ordered Hf<sub>0.25</sub>Ti<sub>0.75</sub>O<sub>2</sub> (Pm), neutral O monovacancy (site 6 of 8), 24-atom cell, chemical potentials of the pure elements / DFT-PBEsol / energy of formation: 6.31 eV
honeycomb sodium iridate, neutral O monovacancy (site 2 of 2), 36-atom cell, chemical potentials of the pure elements / MACE-MPA-0 (machine-learned potential) / energy of formation: 3.76 eV
AlScYN<sub>3</sub> (C2/m), neutral O interstitial, 36-atom cell, chemical potentials of the pure elements / MACE-MPA-0 (machine-learned potential) / energy of formation: 0.42 eV
TiZrHfN<sub>3</sub> (P3m1), neutral N self-interstitial, +1.5% biaxial (0001) strain, 24-atom supercell, elemental reference states / DFT-PBEsol / energy of formation: 3.22 eV
Sn<sub>2</sub>HfS<sub>5</sub>Se (P3m1), neutral Sn self-interstitial, 36-atom cell, chemical potentials of the pure elements / PET-OMat-S+D3(BJ) (machine-learned potential) / energy of formation: 0.02 eV
nevskite (bismuth monoselenide), neutral Se monovacancy (site 1 of 3), supercell of 36 atoms, under bismuth-rich conditions / PBE+D3(BJ) / energy of formation: 1.33 eV
HfC (hafnium carbide) (P6<sub>3</sub>/mmc), neutral Hf monovacancy, supercell of 32 atoms, under carbon-rich conditions / SevenNet-l3i5 (machine-learned potential) / energy of formation: 6.76 eV
wolframite-type ScNbO4 (P2/c), neutral Sc interstitial, 24-atom cell, from the pure elements / DFT-PBEsol / energy of formation: 0.02 eV
PbGaIn<sub>2</sub>Sr<sub>2</sub> (P3m1), neutral Ga self-interstitial, 24-atom cell, chemical potentials of the pure elements / PBE+D3 (remark: doubtful: it includes the strain energy of another functional's geometry) / energy of formation: 0.01 eV
In<sub>3</sub>P<sub>2</sub>As (P3m1), neutral As monovacancy, 24-atom cell, chemical potentials of the pure elements / DFT-PBEsol (remark: doubtful) / energy of formation: 2.29 eV
Zn2SSe (P3m1), neutral Zn vacancy (next to 3 S and 1 Se), under +1% of biaxial strain in the (0001) plane, 36-atom cell, from the pure elements / DFT (LDA) (remark: doubtful: it includes the strain energy of another functional's geometry) / energy of formation: 3.79 eV
ordered Ge<sub>0.5</sub>Si<sub>2.5</sub>N<sub>4</sub> (Pm), neutral Li interstitial, 28-atom cell, chemical potentials of the pure elements / vdW-DF-cx (remark: doubtful: it includes the strain energy of another functional's geometry) / energy of formation: 1.67 eV
ordered Ga<sub>0.5</sub>Al<sub>0.5</sub>P (Cm), neutral Ga monovacancy (site 2 of 2), 32-atom cell, chemical potentials of the pure elements / DFT (LDA) / energy of formation: 4.38 eV
Cu<sub>3</sub>N (copper(I) nitride) (Pm-3m), neutral N monovacancy, supercell of 32 atoms, under nitrogen-rich conditions / MACE-MPA-0+D3(BJ) (machine-learned potential) / energy of formation: 0.46 eV
ordered Sn<sub>0.5</sub>Ge<sub>0.25</sub>Si<sub>0.25</sub> (R3m), neutral Sn antisite on the Si site, 28-atom cell, chemical potentials of the pure elements / DFT-PBEsol / energy of formation: -0.14 eV
trigonal tellurium, neutral H interstitial, 27-atom cell, chemical potentials of the pure elements / PBE+D3(BJ) (remark: doubtful) / energy of formation: 0.92 eV
SnSi<sub>2</sub> (C2/m), neutral Cu interstitial, supercell of 36 atoms, under tin-rich conditions / DFT-r2SCAN / energy of formation: 1.53 eV
Ge<sub>2</sub>SnSiO<sub>8</sub> (Immm), neutral Ge monovacancy, 36-atom cell, chemical potentials of the pure elements / DFT-PBEsol / energy of formation: 11.28 eV
HgCd<sub>5</sub>S<sub>3</sub>Te<sub>3</sub> (Pm), neutral Te monovacancy (site 2 of 3), 24-atom cell, chemical potentials of the pure elements / DFT-PBE / energy of formation: 2.26 eV
Hg2MgTe3 (P3m1), neutral Te vacancy (next to 4 Hg), 24-atom cell, from the pure elements / DFT-PBEsol / energy of formation: 1.41 eV
BiSbN<sub>2</sub>F<sub>2</sub> (C2/c), neutral Bi antisite on the Sb site, 24-atom cell, chemical potentials of the pure elements / PET-OMat-S+D3(BJ) (machine-learned potential) / energy of formation: 1.85 eV
Ga4Se3S (P3m1), neutral H interstitial, 32-atom cell, from the pure elements / r²SCAN+D3(BJ) (remark: doubtful: it includes the strain energy of another functional's geometry) / energy of formation: 1.67 eV
2H-molybdenum ditelluride (P6<sub>3</sub>/mmc), neutral Mo monovacancy, supercell of 24 atoms, under tellurium-rich conditions / rVV10 / energy of formation: 2.16 eV
MoNbSSe<sub>3</sub> (P3m1), neutral Nb monovacancy, 24-atom cell, chemical potentials of the pure elements / PBE+D2 (remark: doubtful: it includes the strain energy of another functional's geometry) / energy of formation: 4.08 eV
α-LiAlO2 (R-3m), neutral O vacancy, 28-atom cell, from the pure elements / SevenNet-l3i5 (machine-learned potential) / energy of formation: 7.40 eV
Al<sub>2</sub>PtIr (P4/mmm), neutral Al monovacancy, 32-atom cell, chemical potentials of the pure elements / PET-OMat-S (machine-learned potential) / energy of formation: 1.79 eV
ordered Ta<sub>0.5</sub>Nb<sub>0.5</sub>Co<sub>3</sub> (P-6m2), neutral O interstitial, 24-atom cell, chemical potentials of the pure elements / DFT-r2SCAN / energy of formation: -1.06 eV
Mo<sub>2</sub>W<sub>2</sub>S<sub>3</sub>Te<sub>5</sub> (Pm), neutral Te antisite on the S site (site 2 of 3), 24-atom cell, chemical potentials of the pure elements / rev-vdW-DF2 / energy of formation: 1.18 eV
Zn<sub>7</sub>HgS<sub>6</sub>Te<sub>2</sub> (P3m1), neutral Zn monovacancy (site 1 of 7), 48-atom cell, chemical potentials of the pure elements / PET-OMAD-S (machine-learned potential) / energy of formation: 2.07 eV
ordered HfS<sub>1.5</sub>Te<sub>0.5</sub> (P3m1), neutral Te monovacancy, 24-atom cell, chemical potentials of the pure elements / SevenNet-0 (machine-learned potential) (remark: doubtful: it includes the strain energy of another functional's geometry) / energy of formation: 1.83 eV
6R-calcium disilicide, neutral Si monovacancy (site 2 of 2), supercell of 24 atoms, under silicon-rich conditions / DFT-PBEsol / energy of formation: 2.39 eV
ZrTiS4 (P21/m), neutral Zr vacancy, 24-atom cell, from the pure elements / DFT-PBE (remark: doubtful: it includes the strain energy of another functional's geometry) / energy of formation: 5.80 eV